Task: estimate the PBEsol result for L11 NiCu.
Answer: magnetic moment per atom 0.10 μ_B/atom

Task: estimate the PBE result for the (010) surface of Ta5WC6 [Cmmm] (6.7 Å film).
Answer: surface energy γ 1.51 J/m^2

Q: What does PBE give for a (11-20)-oriented CdZnSe2 surface [R3m] (6.3 Å thick layer)?
A: The electron affinity is 4.06 eV.

Task: estimate the LDA result for titanium (Ti) [Cmcm].
Answer: average DOS within approximately ±0.4 eV of the Fermi level 1.283 states/eV per atom

Q: What does optB88-vdW give for neutral interstitial Te (Te_i) in Mo4S3Te5 [Cm] (relative to the pure elements, supercell of 24 atoms) (remark: doubtful: it includes the strain energy of another functional's geometry)?
A: The E_f is 2.94 eV.

Task: estimate the HSE06@PBE result for a freestanding sheet of Sb2Se2Te [R3m] (layer count 2) (remark: doubtful).
Answer: ionization potential 4.61 eV

Q: What does PBEsol give for a (110)-oriented surface of copper (Cu) (8.8 Å thick layer)?
A: The average nearest-neighbor distance ⟨dNN⟩ is 2.462 Å, the height difference between the highest and lowest nuclei in the film is 7.388 Å and the minimum interatomic distance is 2.447 Å.

Task: estimate the LAK result for neutral antisite Si on the Pt sublattice (Si_Pt) in Pt2Si3 [P6_3/mmc] (in the platinum-rich limit, using a cell of 40 atoms) (remark: doubtful: it includes the strain energy of another functional's geometry).
Answer: E_f 3.28 eV

Task: estimate the PBEsol result for a (100)-oriented SrAl4 surface [I4/mmm] (8.8 Å thick layer).
Answer: computed band-gap energy 0.00 eV

Q: What does PET-OMAD-S (machine-learned potential) give for Sc3In2GaN6 [C2/m]?
A: The G_Hill is 103.3 GPa, the Young's modulus (Voigt–Reuss–Hill average) is 263.3 GPa, the maximum zone-centre phonon frequency ω_max of the modelled cell is 615.4 1/cm, the E_mix (ref. ScInN2 and ScGaN2, both R-3m) is 19.52 meV per atom, the ν (Hill average) is 0.275 and the polycrystalline P-wave velocity is 7.252 km s⁻¹.

Q: What does vdW-DF-cx give for Bi at the Te position (Bi_Te) (next to 3 W) in WMoSe2Te2 [P3m1] (1 out of 8)?
A: The computed largest spacing between adjacent energy levels near the Fermi level is 0.401 eV and the computed energy gap between occupied and unoccupied states is 0.000 eV.

Task: estimate the r2SCAN result for neutral interstitial Hg (Hg_i) in Cs2HgGeCl6 [Amm2] (30-atom supercell).
Answer: average DOS within approximately ±0.4 eV of the Fermi level 0.047 states/eV per atom

Q: What does PBE0@PBE give for a (11-20) film of InGaN2 (about 8 Å thick (on the ordered crystal's own axes), with Sb for the outermost In)?
A: The electron affinity is 3.07 eV.

Task: estimate the PBEsol result for a (10-10)-oriented NiAg surface [R-3m] (3.9 Å thick layer).
Answer: average nearest-neighbor distance ⟨dNN⟩ 2.458 Å, height difference between the highest and lowest nuclei in the film 2.571 Å and minimum interatomic distance 2.287 Å

Task: estimate the PBEsol result for Pt3Au [C2/c].
Answer: volume 15.5 A^3/atom

Q: What does PBEsol give for Ge at the P position (Ge_P) in β-magnesium pyrophosphate (25% Ge substitution) (remark: doubtful)?
A: The mean dopant-site bond length (CN = 4) is 1.768 Å.